DFT results

OH-terminated amorphous HfO2 (6.7 OH nm⁻²), reaction O-H* + InMe3 → O-InMe2* + CH4 (InMe3 = trimethylindium) at a full inhibitor layer of (dimethylamino)trimethylsilane (bound by SiMe3(NMe2) + H* → SiC3H9* + C2H7N; 2.5 per nm²), 1.19 nm² supercell | HSE06-D3(BJ)//r2SCAN+rVV10 (remark: not checked against measurements; one patch of a glass that a learned potential made) | transition-state energy (relative to the separated reactants) -0.21 eV | activation barrier (from the adsorbed state) 0.61 eV | shift of the transition-state energy by the inhibitor (inhibited less uninhibited surface, each at its best site) 0.62 eV | reaction energy (from the separated reactants to the adsorbed products) -1.01 eV | reaction energy (from the separated reactants to the separated products) -1.82 eV
model Ru native oxide: disordered RuO2 overlayer on Ru(0001), 3.8 OH per nm², reaction Ru(chd)(CO)3 → Ru(chd)(CO)2* + CO* (Ru(chd)(CO)3 = tricarbonyl(1,3-cyclohexadiene)ruthenium), 1.57 nm² supercell | optB88-vdW//r2SCAN+rVV10 (remark: r2SCAN+rVV10 missed its lab check on barriers; its electronic state is in doubt; one patch of a glass that a learned potential made) | transition-state energy (relative to the separated reactants) -0.17 eV
native W oxide modelled as amorphous WO3 at an OH density of 4.1 nm⁻², after the reaction O-H* + MoOCl4 → O-MoOCl3* + HCl, reaction MoOCl3* + H2 → MoHCl3(OH)*, 1.46 nm² supercell | optB88-vdW//r2SCAN+rVV10 (remark: not checked against measurements; one patch of a glass that a learned potential made; the precursor's own reaction is doubtful) | transition-state energy (relative to the separated reactants) 2.07 eV | reaction energy (from the separated reactants to the adsorbed products) 0.72 eV
clean Ir(111), reaction MoO2Cl2 → MoO2Cl* + Cl* at a full inhibitor layer of butanethiol (bound by BuSH → C4H9S* + ½ H2; 5.7 per nm²), less one molecule per cell,, 1.59 nm² supercell | optB88-vdW//r2SCAN+rVV10 (remark: not checked against measurements; from a constrained structure, not a true saddle; the top may be a constrained point on the way into the layer) | transition-state energy (relative to the separated reactants) -0.59 eV | shift of the transition-state energy by the inhibitor (inhibited less uninhibited surface, each at its best site) 1.21 eV
clean Cu(111), reaction Ru(EtCp)(dmpd) → C14H19Ru* + H* (by C-H scission; Ru(EtCp)(dmpd) = (2,4-dimethylpentadienyl)(ethylcyclopentadienyl)ruthenium) at a full inhibitor layer of acetylacetone (enol) (bound by Hacac → C5H7O2* + ½ H2; 2.7 per nm²), 1.48 nm² supercell | rev-vdW-DF2//r2SCAN+rVV10 (remark: not checked against measurements; an unconfirmed saddle; the inhibitors move aside, over an unknown barrier) | transition-state energy (relative to the separated reactants) 1.84 eV | activation barrier (from the adsorbed state) 2.41 eV | shift of the transition-state energy by the inhibitor (inhibited less uninhibited surface, each at its best site) 1.51 eV
clean W(110), reaction Mo(NtBu)2(NMe2)2 → Mo(NtBu)(NMe2)2* + NtBu* (Mo(NtBu)2(NMe2)2 = bis(tert-butylimido)bis(dimethylamido)molybdenum) at a full inhibitor layer of butanethiol (bound by BuSH → C4H9S* + ½ H2; 6.1 per nm²), less one molecule per cell,, 1.48 nm² supercell | optB88-vdW//r2SCAN+rVV10 (remark: not checked against measurements; a surface atom is drawn up, over an unknown barrier; from a constrained structure, not a true saddle; its electronic state is in doubt; the reference layer relaxed to a lower form) | transition-state energy (relative to the separated reactants) 6.59 eV | activation barrier (from the adsorbed state) 7.64 eV | shift of the transition-state energy by the inhibitor (inhibited less uninhibited surface, each at its best site) 11.09 eV
native oxide of molybdenum, modeled as amorphous MoO3 with 4.1 OH per nm², reaction O-H* + MoCl5 → O-MoCl4* + HCl at a full inhibitor layer of acetic acid (bound by AcOH + OH* → C2H3O2* + H2O; 4.1 per nm²), less one molecule per cell,, 1.46 nm² supercell | HSE06-D3(BJ)//r2SCAN+rVV10 (remark: not checked against measurements; a structure isn't fully relaxed; from a constrained structure, not a true saddle; one patch of a glass that a learned potential made; the products lie above the transition state; the reference layer relaxed to a lower form) | transition-state energy (relative to the separated reactants) -0.55 eV | shift of the transition-state energy by the inhibitor (inhibited less uninhibited surface, each at its best site) -0.43 eV
clean Ru(0001), reaction [C6H15O3Si]* + HfCp2Me2 → Me* + [C6H15O3Si]Hf(C5H5)2Me* (HfCp2Me2 = bis(cyclopentadienyl)dimethylhafnium) at a full inhibitor layer of trimethoxy(propyl)silane (bound by Si(nPr)(OMe)3 → SiC6H15O3* + ½ H2; 1.9 per nm²), less one molecule per cell,, 1.57 nm² supercell | r2SCAN+rVV10 (remark: not checked against measurements; from a constrained structure, not a true saddle) | transition-state energy (relative to the separated reactants) 0.14 eV | activation barrier (from the adsorbed state) 1.75 eV
TiN (100), bare, reaction Ru(chd)(CO)3 → Ru(chd)(CO)2* + CO* (Ru(chd)(CO)3 = tricarbonyl(1,3-cyclohexadiene)ruthenium) at a full inhibitor layer of 3-hexyne (bound by hexyne → C6H9* + ½ H2; 2.8 per nm²), less one molecule per cell,, 1.78 nm² supercell | optB88-vdW//r2SCAN+rVV10 (remark: not checked against measurements; from a constrained structure, not a true saddle) | transition-state energy (relative to the separated reactants) -0.15 eV | activation barrier (from the adsorbed state) 0.90 eV | shift of the transition-state energy by the inhibitor (inhibited less uninhibited surface, each at its best site) 0.60 eV
clean Co(0001), reaction C2H5O* + H2 → EtOH + H* at a full inhibitor layer of ethanol (bound by EtOH → C2H5O* + ½ H2; 5.4 per nm²), 1.47 nm² supercell | r2SCAN+rVV10 (remark: this method missed its lab check on layers' densities and losses) | transition-state energy (relative to the separated reactants) 0.52 eV | reaction energy (from the separated reactants to the adsorbed products) -0.41 eV | reaction energy (from the separated reactants to the separated products) 0.18 eV | desorption energy of the gaseous product 0.59 eV
amorphous SiO2 with 4.1 OH per nm², reaction O-[C3H9Si]* + Ru(EtCp)(NC4H4) → O-Ru(NC4H4)* + [C3H9Si]EtCp (Ru(EtCp)(NC4H4) = (ethylcyclopentadienyl)(pyrrolyl)ruthenium) at a full inhibitor layer of (dimethylamino)trimethylsilane (bound by SiMe3(NMe2) + H* → SiC3H9* + C2H7N; 2.8 per nm²), less one molecule per cell,, 1.45 nm² cell | ωB97M-V//r2SCAN+rVV10 (remark: not checked against measurements; a higher saddle may lie on the way; from a constrained structure, not a true saddle; one patch of a glass that a learned potential made; the slab has a lower form) | transition-state energy (relative to the separated reactants) 3.09 eV | activation barrier (from the adsorbed state) 3.93 eV
bare Mo(110), reaction CoCp(CO)2 → C7H4CoO2* + H* (by C-H scission; CoCp(CO)2 = dicarbonyl(cyclopentadienyl)cobalt), 1.12 nm² cell | r2SCAN+rVV10 (remark: this method missed its lab check on barriers) | transition-state energy (relative to the separated reactants) -4.05 eV
Si0.5Ge0.5(100) surface in which each Si–Ge dimer has OH on Si and H on Ge, with the OH alternating between the two sides of the row, reaction O-H* + MoO2Cl2 → O-MoOCl2(OH)*, 1.22 nm² supercell | HSE06-D3(BJ)//r2SCAN+rVV10 (remark: r2SCAN+rVV10 missed its lab check on barriers; its electronic state is in doubt; one random arrangement of the alloy) | transition-state energy (relative to the separated reactants) 0.16 eV
wurtzite-type CoO(0001) surface with a bridging OH coverage of 5.7 nm⁻² (model of the native oxide of Co), reaction O-[C6H11]* + HfCl4 → O-HfCl3* + [C6H11]Cl at a full inhibitor layer of 3-hexyne (bound by hexyne + H* → C6H11*; 2.8 per nm²), 1.40 nm² supercell | rev-vdW-DF2//r2SCAN+rVV10 (remark: not checked against measurements; from a constrained structure, not a true saddle; this method nearly closes the oxide's gap) | transition-state energy (relative to the separated reactants) 2.60 eV | activation barrier (from the adsorbed state) 2.91 eV
Cu2O(100) with 5.6 bridging OH per nm² (a model of copper's native oxide), reaction O-H* + HfCl4 → O-HfCl3* + HCl at a full inhibitor layer of bis(dimethylamino)dimethylsilane (bound by SiMe2(NMe2)2 + H* → SiC4H12N* + C2H7N; 1.4 per nm²), less one molecule per cell,, 1.43 nm² cell | HSE06-D3(BJ)//r2SCAN+rVV10 (remark: not checked against measurements; from a constrained structure, not a true saddle; the true top may be higher) | transition-state energy (relative to the separated reactants) -1.27 eV | activation barrier (from the adsorbed state) 0.74 eV | shift of the transition-state energy by the inhibitor (inhibited less uninhibited surface, each at its best site) -0.35 eV
OH-terminated amorphous Al2O3 (7.2 OH nm⁻²), reaction O-H* + ZnEt2 → O-ZnEt* + C2H6 (ZnEt2 = diethylzinc) at a full inhibitor layer of (dimethylamino)trimethylsilane (bound by SiMe3(NMe2) + H* → SiC3H9* + C2H7N; 2.7 per nm²), less one molecule per cell,, 1.11 nm² supercell | HSE06-D3(BJ)//r2SCAN+rVV10 (remark: not checked against measurements; one patch of a glass that a learned potential made; the slab has a lower form) | transition-state energy (relative to the separated reactants) -0.76 eV | activation barrier (from the adsorbed state) 0.49 eV | shift of the transition-state energy by the inhibitor (inhibited less uninhibited surface, each at its best site) -0.12 eV | reaction energy (from the separated reactants to the adsorbed products) -2.62 eV | reaction energy (from the separated reactants to the separated products) -2.18 eV
uncovered cubic TaN(100) in a distorted form, reaction HfCp2Cl2 → Hf(C5H5)2Cl* + Cl* (HfCp2Cl2 = dichlorobis(cyclopentadienyl)hafnium), 1.54 nm² supercell | r2SCAN+rVV10 (remark: this method missed its lab check on barriers; a structure isn't fully relaxed; the ideal slab's distortion is peculiar to this cell) | transition-state energy (relative to the separated reactants) -2.37 eV